Computed values

Crystal & Symmetry & Functional & Formation energy from the elements [eV per atom] \\
\hline
Nb$_2$CSb MAX phase & - & LAK & -0.4 \\
Ga$_2$ZnCa & Cmcm, no. 63 & PBEsol & -0.4 \\
Al$_3$NPAs & P3m1, no. 156 & r2SCAN & -0.6 \\
ordered Mg$_{0.2}$Cd$_{0.8}$O & I$\bar{4}$, no. 82 & MACE-MPA-0 (machine-learned potential) & -1.5 \\